Calculated properties

ωB97M-V//ωB97X-D3(BJ) predicts that gas-phase dissociative electron ionization of the MoO<sub>2</sub>Cl<sub>2</sub>–tetrahydrofuran adduct, e⁻ + MoO<sub>2</sub>Cl<sub>2</sub>(thf) → MoO<sub>2</sub>Cl(thf)⁺ + Cl + 2 e⁻ (thf: tetrahydrofuran) (remark: not checked against measurements) has a thermodynamic threshold energy at 0 K of 10.36 eV.